transition-state theory on HSE06-D3(BJ)//r²SCAN+rVV10 predicts that the reaction MoO2Cl2 → MoO2Cl* + Cl* at a full inhibitor layer of butanethiol (bound by BuSH + OH* → C4H9S* + H2O; 3.8 per nm²) on OH-covered m-HfO2(-111) (terminal hydroxyls: 2.3 nm⁻², bridging hydroxyls: 2.3 nm⁻²) (1.31 nm² cell, gas at 10 Pa) (remark: not checked against measurements; from a constrained structure, not a true saddle; the top may be a constrained point on the way into the layer; the top of the way in, as none of the reaction's own was located; with estimated vibrations) has a log10(k/s⁻¹) from the adsorbed state at 400 °C of 5.6. transition-state theory on r²SCAN+rVV10 gives bis(ethylcyclopentadienyl)ruthenium adsorbed on NiAl(110) (clean surface) (0.92 nm² cell) (remark: not checked against measurements; crowded by its periodic images) an activation energy of non-dissociative desorption at 250 °C (Arrhenius) of 0.84 eV, a log10 of the attempt frequency for molecular desorption in s⁻¹ at 250 °C of 16.9, a log10 of the rate constant for non-dissociative desorption in s⁻¹ at 150 °C of 6.8, a log10 of the rate constant for non-dissociative desorption in s⁻¹ at 250 °C of 8.8, a log10 of the rate constant for non-dissociative desorption in s⁻¹ at 350 °C of 10.1 and a log10 of the rate constant for non-dissociative desorption in s⁻¹ at 450 °C of 11.0. transition-state theory on optB88-vdW//r²SCAN+rVV10 gives HfCl4 adsorbed on a full inhibitor layer of butanethiol (bound by BuSH + OH* → C4H9S* + H2O; 3.8 per nm²) on disordered RuO2 layer on Ru(0001), with 3.8 OH per nm² (a model of ruthenium's native oxide) (1.57 nm² cell, gas at 10 Pa) (remark: not checked against measurements; its electronic state is in doubt; one patch of a glass that a learned potential made; with estimated vibrations) a common logarithm of the fraction of sites occupied by the intact molecule at equilibrium at 250 °C, disregarding reactions of -2.9. transition-state theory on rev-vdW-DF2//r²SCAN+rVV10 gives the reaction C4H12NSi* → CH3* + C3H9NSi* at a full inhibitor layer of bis(dimethylamino)dimethylsilane (bound by SiMe2(NMe2)2 → SiC4H12N* + C2H6N*; 1.1 per nm²) on TiN(100) (clean surface) (1.78 nm² cell) (remark: r2SCAN+rVV10 missed its lab check on layers' densities and losses; the products may lie far above their lowest places; with estimated vibrations) a log10(k_rev/s⁻¹) at 250 °C of 10.7. transition-state theory on optB88-vdW//r²SCAN+rVV10 gives the reaction Ru(C6H6)(chd) → C12H13Ru* + H* (by C-H scission; Ru(C6H6)(chd) = (benzene)(1,3-cyclohexadiene)ruthenium) at a full inhibitor layer of aniline (bound by aniline → C6H6N* + ½ H2; 5.4 per nm²), less one molecule per cell, on bare Cu(111) (1.48 nm² cell, gas at 10 Pa) (remark: not checked against measurements; a higher saddle may lie on the way; a surface atom is drawn up, over an unknown barrier; an unconfirmed saddle; with estimated vibrations) a log10(k_rev/s⁻¹) at 250 °C of 8.9. r²SCAN+rVV10 gives bis(ethylcyclopentadienyl)ruthenium adsorbed on a full inhibitor layer of butyl(dimethylamino)dimethylsilane (bound by SiMe2(nBu)(NMe2) → SiC8H20N* + ½ H2; 1.9 per nm²) on clean Ru(0001) surface (1.57 nm² cell) (remark: not checked against measurements) an adsorption energy of the intact molecule, negative when bound of -0.79 eV. transition-state theory on r²SCAN+rVV10 gives the reaction [C4H9S]* + LaCp3 → C5H5* + [C4H9S]La(C5H5)2 (LaCp3 = tris(cyclopentadienyl)lanthanum) at a full inhibitor layer of butanethiol (bound by BuSH → C4H9S* + ½ H2; 6.1 per nm²) on clean W(110) surface (1.48 nm² cell, gas at 10 Pa) (remark: not checked against measurements; an inhibitor lifts off the surface, over an unknown barrier; from a constrained structure, not a true saddle; with estimated vibrations) a log10 of the attempt frequency for reaction from the adsorbed state in s⁻¹ at 250 °C of 11.0 and a log10(k/s⁻¹) from the adsorbed state at 250 °C of -60.6. ωB97M-V//r²SCAN+rVV10 predicts that the reaction O-H* + Ru(EtCp)2 → O-Ru(EtCp)* + EtCpH (Ru(EtCp)2 = bis(ethylcyclopentadienyl)ruthenium) at a full inhibitor layer of aniline (bound by aniline + OH* → C6H6N* + H2O; 3.3 per nm²) on hydroxylated hexagonal La2O3(0001), with 10.0 OH per nm² (1.20 nm² cell) (remark: not checked against measurements; from a constrained structure, not a true saddle; the slab has a lower form; the surface has many forms, and lower ones may exist) has a transition-state energy referenced to the reactants at infinite separation of 5.45 eV, an ETS − EIS, with the adsorbed state as initial state (IS) of 6.37 eV and a transition-state destabilization by the inhibitor (positive if raised), inhibited minus uninhibited surface at their respective best sites of 3.64 eV.